Calculated properties

diamond-cubic germanium, cobalt at a substitutional site, at the measured lattice, charge -1, spin 1, about C3v symmetry, nucleus: Co with 4 Ge at 2.36 to 2.39 Å, part of the defect and with the most spin; PBEsol on HSE06 geometries (remark: not checked against measurements; a mean over unlike nuclei or directions; sensitive to the k-mesh; rough, as it's sensitive to the k-mesh); quadrupole coupling eQVzz/h of ⁵⁹Co 31.3 MHz
HfZrO4 (Pc), Co on Hf's site, polar orthorhombic phase, Hf and Zr in alternate (001) planes, charge 0, spin 5/2, about C1 symmetry, nucleus: Co with 6 O at 1.96 to 2.09 Å, part of the defect and with the most spin; r2SCAN on HSE06 geometries (remark: not checked against measurements; a lower, rearranged state exists); quadrupole coupling eQVzz/h of ⁵⁹Co 125 MHz
hexagonal lanthanum oxide, cobalt-on-lanthanum substitution, charge -2, spin 1, about C1 symmetry, nucleus: Co with 3 O at 1.91 to 2.29 Å and 2 La at 3.08 to 3.10 Å, part of the defect and with the most spin; PBEsol on HSE06 geometries (remark: not checked against measurements); quadrupole coupling eQVzz/h of ⁵⁹Co 69.7 MHz